Calculated properties

monoclinic ZrNi<sub>5</sub>Zn<sub>7</sub> (C2) | OFR2 | near-Fermi-level density of states (DOS, window half-width ≈ 0.4 eV) 0.571 states/eV per atom
rhombohedral FeCo<sub>3</sub>Ni (R3m), point defect Ru<sub>Fe</sub>, 1 in 7 | r2SCAN | near-Fermi-level density of states (DOS, window half-width ≈ 0.4 eV) 0.833 states/eV per atom | spin polarisation of the electronic states near the Fermi level -65.76 % | net spin magnetisation per cell 61.81 μB | maximum atom-resolved spin moment 2.906 μB
Fe2 P2 U1 (I4/mmm), Nb-on-U substitution, 1/5 substitution | r2SCAN (remark: doubtful: the cells may be in different spin or electronic states, so their differences needn't come from the stated change) | near-Fermi-level density of states (DOS, window half-width ≈ 0.4 eV) 0.644 states/eV per atom | spin polarisation of the electronic states near the Fermi level 15.00 % | net spin magnetisation per cell 5.208 μB | maximum atom-resolved spin moment 1.773 μB
D0c Pt<sub>3</sub>Al, point defect Ge<sub>Pt</sub> (site 1 of 2), 4.17% Ge | r2SCAN (remark: doubtful: the cell's symmetry or starting geometry may have kept it from a lower structure) | near-Fermi-level density of states (DOS, window half-width ≈ 0.4 eV) 0.444 states/eV per atom
Hf5Si3 (P63/mcm) | optPBE-vdW | near-Fermi-level density of states (DOS, window half-width ≈ 0.4 eV) 0.516 states/eV per atom
Fe5Ni6Ge (Immm) | PBEsol | near-Fermi-level density of states (DOS, window half-width ≈ 0.4 eV) 0.802 states/eV per atom | spin polarisation of the electronic states near the Fermi level -33.90 % | Hill-averaged shear modulus G<sub>H</sub> 93.77 GPa | polycrystalline Young's modulus (Hill) 244.7 GPa | maximum atom-resolved spin moment 2.648 μB | Poisson's ratio from the Hill-averaged bulk and shear moduli 0.305
orthorhombic Sr<sub>2</sub>Pt<sub>4</sub>Ga<sub>3</sub>Bi (C222) | r2SCAN | near-Fermi-level density of states (DOS, window half-width ≈ 0.4 eV) 0.416 states/eV per atom
cubic Ti<sub>3</sub>Sn (Pm-3m) | optB86b-vdW | near-Fermi-level density of states (DOS, window half-width ≈ 0.4 eV) 1.524 states/eV per atom
cubic Laves phase LaAl2 (Fd-3m) | r2SCAN-L | near-Fermi-level density of states (DOS, window half-width ≈ 0.4 eV) 0.550 states/eV per atom
rhombohedral Zr<sub>4</sub>NbCN<sub>4</sub> (R-3m), neutral point defect Nb<sub>Zr</sub> (next to 3 C and 3 N), 30-atom cell | HSE12 | near-Fermi-level density of states (DOS, window half-width ≈ 0.4 eV) 0.257 states/eV per atom
orthorhombic HfNiGe (Pnma) | PBEsol | near-Fermi-level density of states (DOS, window half-width ≈ 0.4 eV) 0.397 states/eV per atom
rhombohedral Zr<sub>4</sub>SnS<sub>8</sub> (R-3m) | HSEsol | near-Fermi-level density of states (DOS, window half-width ≈ 0.4 eV) 0.302 states/eV per atom
trigonal Pt<sub>2</sub>Al<sub>3</sub> (P-3m1) | HISS+SOC | near-Fermi-level density of states (DOS, window half-width ≈ 0.4 eV) 0.150 states/eV per atom
hexagonal Ti<sub>6</sub>Al<sub>2</sub>P (P-62m), neutral point defect Va<sub>Ti</sub> (14-fold site), 54-atom cell | HISS | near-Fermi-level density of states (DOS, window half-width ≈ 0.4 eV) 0.535 states/eV per atom
Sc4TeSe3 (Pmmm), neutral Se-on-Te antisite, 32-atom cell | HSEsol | near-Fermi-level density of states (DOS, window half-width ≈ 0.4 eV) 0.508 states/eV per atom
rhombohedral Nb<sub>3</sub>Mo<sub>3</sub>CuAl (R3) | r2SCAN+SOC | near-Fermi-level density of states (DOS, window half-width ≈ 0.4 eV) 1.031 states/eV per atom